At the PBEsol level, Sc2AgGa(110) (No. 123) (film thickness 4.7 Å) shows a surface energy of 1.34 J/m².

According to SG4, the (010) surface of LaNi2Al5 (Immm) (17.5 Å film) (remark: doubtful: it includes the strain energy of another functional's geometry) has a surface energy of 1.79 J/m².

At the r²SCAN level, the (110) surface of TiV2Mo (Fm-3m) (8.6 Å film) shows a surface energy of 2.41 J/m².

At the N12 level, SrZn2F6(010) (No. 12) (film thickness 6.0 Å) (remark: doubtful: it includes the strain energy of another functional's geometry) shows a surface energy of 0.42 J/m².

At the LDA level, Ni2TlSe2(101) (No. 139) (film thickness 11.0 Å) (remark: doubtful: it includes the strain energy of another functional's geometry) shows a surface energy of 0.68 J/m².

At the PBEsol level, SrMg2Rh(11-20) (No. 160) (film thickness 6.9 Å) shows a surface energy of 0.82 J/m².

According to r²SCAN, SnHgS2(100) (No. 2) (film thickness 7.5 Å) has a surface energy of 0.22 J/m².

At the r²SCAN level, the (110) surface of ScNi2Al (Fm-3m) (4.2 Å film) shows a surface energy of 1.47 J/m².

At the PET-OMAD-S (machine-learned potential) level, Hf6In2N(0001) (No. 164) (film thickness 15.3 Å) shows a surface energy of 1.73 J/m².

According to PET-OMat-S (machine-learned potential), NaLi2CrO4(100) (No. 121) (film thickness 10.0 Å) has a surface energy of 0.67 J/m².

According to MACE-MPA-0 (machine-learned potential), Sr2Cu2CoO2S2(100) (No. 139) (film thickness 3.8 Å) has a surface energy of 0.64 J/m².

At the LDA level, TiIrO4(110) (No. 109) (film thickness 9.3 Å) (remark: doubtful: it includes the strain energy of another functional's geometry) shows a surface energy of 1.87 J/m².

According to HSEsol, Nb2WMo6(100) (No. 12) (film thickness 18.2 Å) (remark: doubtful: it includes the strain energy of another functional's geometry) has a surface energy of 3.61 J/m².

At the PBEsol level, VCu3O6(110) (No. 36) (film thickness 13.2 Å) shows a surface energy of 0.58 J/m².

According to optB88-vdW, Zr2Sn(101) (No. 140) (film thickness 6.6 Å) (remark: doubtful: it includes the strain energy of another functional's geometry) has a surface energy of 1.60 J/m².

According to HISS, Ni2CuAl4(11-20) (No. 166) (film thickness 10.1 Å) (remark: doubtful: it includes the strain energy of another functional's geometry) has a surface energy of 1.63 J/m².

According to EAM (force field), Fe4Co3(100) (No. 139) (film thickness 4.2 Å) has a surface energy of 1.94 J/m².

At the PET-OMat-S (machine-learned potential) level, Y3Sb2S(10-10) (No. 164) (film thickness 14.4 Å) shows a surface energy of 1.11 J/m².

According to HSE06, BaIrSnGe(100) (No. 129) (film thickness 6.3 Å) (remark: doubtful: it includes the strain energy of another functional's geometry) has a surface energy of 0.81 J/m².

According to PET-OMAD-S (machine-learned potential), Ca3Ga2O6(101) (No. 139) (film thickness 7.4 Å) has a surface energy of 0.79 J/m².

According to PBEsol, orthorhombic calcium titanium oxide(001) (film thickness 5.3 Å) has a surface energy of 0.99 J/m².

According to PBEsol, the (0001) surface of Fe3Ni (R-3m) (6.5 Å film) has a surface energy of 2.94 J/m².

According to HSE12s, Zr3SiO(100) (No. 63) (film thickness 7.0 Å) (remark: doubtful: it includes the strain energy of another functional's geometry) has a surface energy of 2.09 J/m².

According to r²SCAN, the (100) surface of H2InPO5 (P-1) (10.4 Å film) has a surface energy of 1.05 J/m².